- MnFe4B2P [Fmmm, No. 69], Cr replacing Mn, on 1 of 4 sublattice sites: DFT-PBEsol lattice parameter a 7.668 Å, lattice parameter b 7.677 Å, lattice constant c 10.04 Å, average nearest-neighbor distance at the 4-coordinate dopant site 2.172 Å, relative change in volume per atom -0.053 %
- MgCuSb [P63mc, No. 186]: DFT-r2SCAN lattice parameter a 4.338 Å, lattice constant c 7.181 Å, ρ 5.947 g/cm3, average nearest-neighbour interatomic distance 2.674 Å, shortest interatomic distance 2.668 Å